r2SCAN+U run on CuNiGaF₆ (copper nickel gallium fluoride) (space group P3̄1c, No. 163) finished: G = 12.4 GPa, elastic modulus (E) = 35.1 GPa, Poisson ratio = 0.42, ρ_calc = 4.78 g/cm3, bulk modulus = 63.4 GPa, universal anisotropy index A^U = 6.9
r2SCAN+U+rVV10 run on MgV6O5F19 (space group P1) finished: minimum V–O interatomic distance = 1.60 angstrom, minimum V–F interatomic distance = 1.70 angstrom, minimum Mg–F interatomic distance = 1.86 angstrom